* GeZr4S3Se7 [P3m1]: rVV10 softest optical mode frequency at q = 0 (negative if unstable) 13.55 cm^-1
* AlB2PAs2 [Imm2], [010] axis strained uniaxially by +1%: PET-OMat-S (machine-learned potential) cell volume per atom 16 Å3/atom